Compound & Symmetry & System & Functional & d_NN(Si–C) at q = +1 [Å] & d_NN(Si–C) at q = -1 [Å] & d_NN(Si–C) at q = -2 [Å] \\
\hline
C & Fd-3m & interstitial Si & r2SCAN & 1.70 & 1.63 & 1.59 \\